Computed values

1. the gas-phase dissociative electron attachment e⁻ + TeI → Te + I⁻: ωB97M-V//ωB97X-D3(BJ) (remark: not checked against measurements) thermochemical reaction threshold ΔE(0 K) -1.23 eV
2. the gas-phase dissociative ionization e⁻ + Lu(OH)2 → Lu(OH) + OH⁺ + 2 e⁻: ωB97M-V//ωB97X-D3(BJ) (remark: not checked against measurements) thermochemical reaction threshold ΔE(0 K) 17.34 eV
3. the gas-phase ion-pair formation e⁻ + SnMe2(NH2)2 → SnMe2(NH2)⁺ + NH2⁻ + e⁻: PBE0-D3(BJ)//ωB97X-D3(BJ) (remark: not checked against measurements) thermochemical reaction threshold ΔE(0 K) 8.73 eV
4. gas-phase ion-pair formation e⁻ + WOCl4(PMe3) → WCl4(PMe3)⁺ + O⁻ + e⁻: PBE0-D3(BJ)//ωB97X-D3(BJ) (remark: not checked against measurements) thermochemical reaction threshold ΔE(0 K) 11.28 eV
5. the gas-phase dissociative ionization e⁻ + FCO → CO + F⁺ + 2 e⁻: CCSD(T)//ωB97X-D3(BJ) (remark: not checked against measurements) thermochemical reaction threshold ΔE(0 K) 18.73 eV
6. gas-phase dissociative ionization e⁻ + Sb(OEt)2 → Sb(OEt)⁺ + OEt + 2 e⁻: CCSD(T)//ωB97X-D3(BJ) (remark: not checked against measurements; a structure keeps a stray imaginary mode) thermochemical reaction threshold ΔE(0 K) 10.48 eV
7. gas-phase ion-pair formation e⁻ + CH2NMe2 → CH3N(CH)CH3⁺ + H⁻ + e⁻, parent molecule: dimethylaminomethyl radical: ωB97M-V//ωB97X-D3(BJ) (remark: not checked against measurements) thermochemical reaction threshold ΔE(0 K) 9.74 eV
8. the gas-phase dissociative ionization e⁻ + TaF(NH2) → Ta(NH2)⁺ + F + 2 e⁻: B2GP-PLYP-D3(BJ)//ωB97X-D3(BJ) (remark: not checked against measurements; a ground state's spin is unsure; spin-contaminated) thermochemical reaction threshold ΔE(0 K) 13.42 eV
9. the gas-phase ion-pair formation e⁻ + FeI → Fe⁺ + I⁻ + e⁻: B2GP-PLYP-D3(BJ)//ωB97X-D3(BJ) (remark: not checked against measurements; a ground state's spin is unsure) thermochemical reaction threshold ΔE(0 K) 7.00 eV
10. formation of the WSF3⁺/F⁻ ion pair in electron collisions with free WSF4 molecules: ωB97M-V//ωB97X-D3(BJ) (remark: not checked against measurements) thermochemical reaction threshold ΔE(0 K) 10.08 eV
11. the gas-phase dissociative ionization e⁻ + SO2Br → SOBr⁺ + O + 2 e⁻: ωB97M-V//ωB97X-D3(BJ) (remark: not checked against measurements) thermochemical reaction threshold ΔE(0 K) 13.06 eV
12. formation of the RuS⁺/S⁻ ion pair in electron collisions with free RuS2 molecules: B2GP-PLYP-D3(BJ)//ωB97X-D3(BJ) (remark: not checked against measurements; a ground state's spin is unsure) thermochemical reaction threshold ΔE(0 K) 10.37 eV
13. gas-phase ion-pair formation e⁻ + MoCl2(OEt) → MoCl2⁻ + OEt⁺ (rearranged) + e⁻: PBE0-D3(BJ)//ωB97X-D3(BJ) (remark: not checked against measurements) thermochemical reaction threshold ΔE(0 K) 7.76 eV
14. gas-phase dissociative electron attachment e⁻ + Hf(NH2)2(NMe2) → Hf(NH2)(NMe2)⁻ + NH2: CCSD(T)//ωB97X-D3(BJ) (remark: not checked against measurements) thermochemical reaction threshold ΔE(0 K) 4.11 eV
15. gas-phase dissociative ionization e⁻ + SnMeCl2 → SnMeCl⁺ + Cl + 2 e⁻: CCSD(T)//ωB97X-D3(BJ) (remark: not checked against measurements) thermochemical reaction threshold ΔE(0 K) 11.05 eV
16. CuBr-loss channel giving CuBr⁻ in gas-phase DEA to (CuBr)2: CCSD(T)//ωB97X-D3(BJ) (remark: not checked against measurements) thermochemical reaction threshold ΔE(0 K) 1.07 eV
17. electron-attachment-induced dissociation of gaseous SiF4·THF into SiF3·THF and a free F⁻ ion, thf: tetrahydrofuran: ωB97M-V//ωB97X-D3(BJ) (remark: not checked against measurements) thermochemical reaction threshold ΔE(0 K) 3.56 eV
18. gas-phase dissociative ionization e⁻ + TiCpH2 → TiCpH⁺ + H + 2 e⁻: PBE0-D3(BJ)//ωB97X-D3(BJ) (remark: not checked against measurements) thermochemical reaction threshold ΔE(0 K) 8.89 eV
19. the gas-phase dissociative electron attachment e⁻ + CHF2OCH3 → CH3OCF2 + H⁻, parent molecule: difluoromethyl methyl ether: ωB97M-V//ωB97X-D3(BJ) (remark: not checked against measurements) thermochemical reaction threshold ΔE(0 K) 3.64 eV
20. GeF + F⁺ + 2e⁻ channel in the electron ionization of gas-phase GeF2: CCSD(T)//ωB97X-D3(BJ) (remark: not checked against measurements) thermochemical reaction threshold ΔE(0 K) 22.99 eV
21. gas-phase electron-impact dissociative ionization e + GeF3(OH) → GeF2(OH)⁺ + F + 2e: r2SCAN-D4//ωB97X-D3(BJ) (remark: not checked against measurements) thermochemical reaction threshold ΔE(0 K) 14.54 eV
22. gas-phase dissociative ionization e⁻ + HfMeF2 → HfF2 + CH3⁺ + 2 e⁻: CCSD(T)//ωB97X-D3(BJ) (remark: not checked against measurements; the spin-orbit correction may lower a closed shell slightly too much) thermochemical reaction threshold ΔE(0 K) 12.62 eV
23. gas-phase dissociative electron attachment e⁻ + C2F5COF → C2F5 + FCO⁻ (much stretched), parent molecule: pentafluoropropionyl fluoride: B2GP-PLYP-D3(BJ)//ωB97X-D3(BJ) (remark: not checked against measurements) thermochemical reaction threshold ΔE(0 K) 1.28 eV
24. formation of the BH2⁺/Br⁻ ion pair in electron collisions with free BH2Br molecules: B2GP-PLYP-D3(BJ)//ωB97X-D3(BJ) (remark: not checked against measurements) thermochemical reaction threshold ΔE(0 K) 9.44 eV
25. the gas-phase dissociative ionization e⁻ + ScO(OH) → Sc(OH)⁺ + O + 2 e⁻: CCSD(T)//ωB97X-D3(BJ) (remark: not checked against measurements; a large triples correction) thermochemical reaction threshold ΔE(0 K) 13.11 eV
26. the gas-phase dissociative ionization e⁻ + ZrCp(OH)2 → Zr(OH)2⁺ + Cp + 2 e⁻: ωB97M-V//ωB97X-D3(BJ) (remark: not checked against measurements) thermochemical reaction threshold ΔE(0 K) 10.71 eV
27. SiH3O⁻ + AlCl2 fragmentation channel in DEA to gaseous AlCl2(OSiH3): r2SCAN-D4//ωB97X-D3(BJ) (remark: not checked against measurements) thermochemical reaction threshold ΔE(0 K) 2.33 eV
28. gas-phase ion-pair formation e⁻ + ZrCl4(PMe3) → ZrCl3(PMe3)⁺ + Cl⁻ + e⁻: r2SCAN-D4//ωB97X-D3(BJ) (remark: not checked against measurements) thermochemical reaction threshold ΔE(0 K) 6.95 eV
29. gas-phase dissociative electron attachment e⁻ + BCl3(OMe2) → BCl2(OMe2)⁻ (as loosely held pieces) + Cl: CCSD(T)//ωB97X-D3(BJ) (remark: not checked against measurements) thermochemical reaction threshold ΔE(0 K) 2.70 eV
30. the gas-phase ion-pair formation e⁻ + Zr(CH2Ph)Cl3 → ZrCl3⁻ + CH2Ph⁺ + e⁻: PBE0-D3(BJ)//ωB97X-D3(BJ) (remark: not checked against measurements; a ground state's spin is unsure) thermochemical reaction threshold ΔE(0 K) 8.62 eV
31. the gas-phase dissociative ionization e⁻ + AlOF2 → AlF2 + O⁺ + 2 e⁻: r2SCAN-D4//ωB97X-D3(BJ) (remark: not checked against measurements) thermochemical reaction threshold ΔE(0 K) 18.25 eV
32. the gas-phase dissociative ionization e⁻ + Ir(MeCp)(C4H6) → Ir(MeCp)⁺ + 1,3-C4H6 + 2 e⁻, ligand: butadiene: B2GP-PLYP-D3(BJ)//ωB97X-D3(BJ) (remark: not checked against measurements) thermochemical reaction threshold ΔE(0 K) 11.20 eV